Calculated properties

formula, symmetry, case, method, calculated bandgap [eV]
Bi5Sb3O14, P-1, -, HSE06, 2.1
Cu₂AuGaSe₄, "I-42m, tetragonal", +2% biaxial strain parallel to (100), PBEsol, 0.0
PbInN, P4/nmm, -, HSE06, 0.0
KNaNb2O6, Amm2, -, LDA, 2.1
Sc₄Ru, "R-3m, rhombohedral", -, PBEsol+SOC, 0.0
InScGe₂O₇, "C2/m, monoclinic", "C2-ordered, unlike-pair fraction 67%", HSE06, 4.8
Ca2Ti2O5, P4/mmm, on the lattice of Sr2Ti2O5, HSE06, 0.0
In5SiS4, I4/m, -, HISS, 0.0